{"formula": "calcium–barium neutral-atom pair in isolation", "case": "lowest electronic state found, relative to the separated-atom limit", "xc": "scalar-relativistic LDA", "remark": "not checked against measurements; the basis may hold a barely bound electron too tightly", "E_int at R = 0.6 Å [eV]": 1044.4}
{"formula": "reaction TiCl4* + SiCl3* → TiCl3* + SiCl4* on Si-terminated C49-TiSi2(021) (axes a < c < b)", "xc": "harmonic transition-state theory on optB88-vdW//rev-vdW-DF2", "remark": "the same calculation in rev-vdW-DF2 missed its lab check on barriers; the path may rise further; only an estimate, as no saddle converged; further bonds break past the saddle", "log10(kf/s⁻¹) at 200 °C, per site at unit coverages": 12.1, "log10(kf/s⁻¹) at 300 °C, per site at unit coverages": 12.1, "log10(kf/s⁻¹) at 400 °C, per site at unit coverages": 12.1}
{"formula": "aqueous cleavage of the Si-H bond of Si(SiH3)3-H (a cluster model of silicon) by F⁻ with NH4⁺", "case": "associative mechanism, 3 additional explicit waters, preformed etchant complex at 1 mol/L", "xc": "LC-ωPBE-D3(BJ)/SMD//B3LYP-D4", "remark": "this method missed its lab check", "reactant-complex free energy at 25 °C, referenced to the free reactants [kJ mol⁻¹]": 27.0, "Gibbs free energy of the first transition state (Si-F bond formation) relative to the separated reactants at 25 °C [kJ mol⁻¹]": 76.7, "Gibbs free energy change for forming the intermediate adduct from the separated reactants at 25 °C [kJ mol⁻¹]": 70.8, "G_rel of the second TS (Si–H bond rupture with H transfer, 25 °C, zero at the isolated reactants) [kJ mol⁻¹]": 106.0, "free energy of the product complex with respect to the isolated reactants at 25 °C [kJ mol⁻¹]": 15.5}
{"formula": "dissociation of adsorbed RuHF₄ into adsorbed RuF₄ and H on Ru(0001)", "xc": "rev-vdW-DF2", "remark": "further bonds break past the saddle", "transition-state Ru–H bond length for the bond being broken [angstrom]": 2.23, "TS imaginary mode frequency with a frozen slab (absolute value) [cm^-1]": 525, "net Bader charge of the adsorbate at the transition state [e]": -1.28, "ZPE correction to the forward barrier [eV]": -0.08}
{"formula": "AlH₂Cl(ads) → AlH₂(ads) + Cl(ads) on NiAl(110) with mixed Al/Ni termination", "xc": "RPBE//rev-vdW-DF2", "remark": "this method puts whole depositions too far uphill", "ΔE_rxn (species adsorbed separately) [eV]": 0.68}
{"formula": "reaction Ir(MeCp)(cod)(g) + 75/2 N2O(g) → Ir(s) + 14 CO2(g) + 75/2 N2(g) + 19/2 H2O(g)", "case": "cod: 1,5-cyclooctadiene", "xc": "r²SCAN+rVV10//rev-vdW-DF2", "remark": "this method missed its lab check, putting depositions too far uphill", "electronic energy of reaction [eV]": -92.70, "reaction free energy at 200 °C with each gas at 1 bar [eV]": -110.78, "reaction free energy at 300 °C with each gas at 1 bar [eV]": -114.20, "reaction free energy at 400 °C with each gas at 1 bar [eV]": -117.68}
{"formula": "substitutional Te on the Se site in freestanding 1T-ZrSe₂ monolayer", "xc": "DFT-HSE06", "remark": "not checked against measurements", "E_f (q = 0) vs. solid Te and solid Se [eV]": 0.79}
{"formula": "a free-standing (111) film of 8 cation layers cut from polar orthorhombic (Pca21) HfO2", "case": "polar axis c, with 4 H2O taken up on each face per 45 Å² cell", "xc": "r²SCAN+rVV10", "remark": "not checked against measurements", "average nearest-neighbour bond length in cation plane 7 starting from the polarisation's positive face [angstrom]": 2.122, "average nearest-neighbour bond length in cation plane 8 starting from the polarisation's positive face [angstrom]": 2.125}
{"formula": "germanium–yttrium neutral-atom pair in isolation", "case": "lowest electronic state found, relative to the separated-atom limit", "xc": "scalar-relativistic MP2", "remark": "not checked against measurements", "E_int at R = 0.4 Å [eV]": 3759.8, "E_int at R = 0.45 Å [eV]": 2681.0, "E_int at R = 0.5 Å [eV]": 1977.8, "E_int at R = 0.6 Å [eV]": 1088.6, "E_int at R = 0.7 Å [eV]": 605.9, "E_int at R = 0.8 Å [eV]": 361.8}
{"formula": "Si substituting for Mo at the coincidence interface of tetragonal MoSi2(110) with TiN(001)", "case": "one antisite atom per 1.06 nm², matched at 6:12 surface cells, rotated by 1.7°, TiN strained by 2.7% and -3.8%", "xc": "DFT-PBEsol", "remark": "the same calculation in r2SCAN missed its lab check; an idealized interface, with no sites tried inside the TiN", "Rice–Wang change in the work of separation per antisite atom on the MoSi₂ fracture surface (negative if embrittling) [eV]": -1.10}
{"formula": "the gas-phase dissociative electron attachment e⁻ + P(OEt)3 → P(OEt)2⁻ + OEt", "xc": "r²SCAN-D4//ωB97X-D3(BJ)", "remark": "not checked against measurements; a structure keeps a stray imaginary mode", "thermochemical onset at 0 K [eV]": 3.16}
{"formula": "β-SiC", "case": "Pᵢ migration, path: the lowest for long-range travel, charge +1", "xc": "DFT-HSE06", "remark": "a change of spin could lower the barrier; a rival form or path lies close; not checked against measurements", "migration volume (positive if pressure raises the barrier) [Å3]": -6.0, "biaxial strain sensitivity of the activation energy for migration, (001) plane, tension positive, signed minimum over orientations [meV/%]": 54, "strain derivative of the migration barrier for biaxial strain in the (001) plane (tensile positive), maximum over orientations [meV/%]": 168, "lowest (signed) strain coefficient of the migration energy among orientations, under uniaxial tension along [110] [meV/%]": -38, "maximum strain derivative of the migration barrier over orientations, uniaxial stress along [110] (tensile strain positive) [meV/%]": 157}